Calculations on a neutral In interstitial in In3P2Sb [P2] (24-atom cell, from the pure elements) with DFT (PBE) yield a ΔE$_{f}$ of 2.09 eV.
With DFT (PBEsol), we obtain for Fe$_{2}$RhCo [P4/mmm] a formation energy of 0.00 eV atom⁻¹.
Calculations on RuCoSi$_{2}$ [P2$_{1}$] with PET-OMat-S (machine-learned potential) yield a bulk modulus K of 203 GPa.
Calculations on a neutral B interstitial in Tl [P63/mmc] (under -1% of biaxial strain in the (0001) plane, 36-atom cell) with DFT (PBE) yield a max. displacement of host atoms of 0.073 Å.
With PET-MAD-S 1.6 (machine-learned potential), we obtain for ReSTe [F$\bar{4}$3m] a formation energy of -0.46 eV atom⁻¹.
Calculations on Nb$_{6}$BiSb [Pm$\bar{3}$] with r2SCAN meta-GGA yield a shear sound speed (polycrystalline) of 2.821 km/s and a θ$_{D}$ from elastic constants of 353.1 K.
Calculations on CoNi$_{3}$B$_{2}$ [Fmm2] with PET-OMat-S (machine-learned potential) (remark: without LO-TO splitting) yield a highest optical phonon frequency at Γ of 493 cm⁻¹.
Calculations on Mg$_{3}$Zn$_{2}$CdTe$_{6}$ [P31m] with WC yield a calculated energy gap of 1.24 eV.
With DFT-LDA, we obtain for Zn replacing B (site 3 of 3) in AlBN2 [Cm] (16.7% Zn doping) (remark: doubtful) a total spin magnetic moment of the cell of 0.308 μB and a maximum local spin moment of 0.059 μB.
With DFT (PBE), we obtain for HfCoNiSi$_{2}$(100) [I$\bar{4}$m2] (5.6 Å thick layer) a DOS within ~0.2 eV of E$_{F}$ of 0.940 states/eV per atom, a spin polarisation in the vicinity of the Fermi level of -5.20 % and a maximum local spin moment of 0.289 μB.
Experiment gives CdO (Fm-3m) a mean surface energy of 0.5 J/m² (rough surface enthalpy from heat of dissolution of powder, heat of solution calorimetry). Calculations on the (110) surface of CdO [F-43m] (10.8 Å film) with DFT (PBEsol) yield a surface energy of 0.81 J m-2.
Calculations on Mn substituting for Li in Heusler LiAg2In [Fm-3m] (1 in 8) with DFT (PBEsol) yield a substitution energy E$_{sub}$ of 1.40 eV.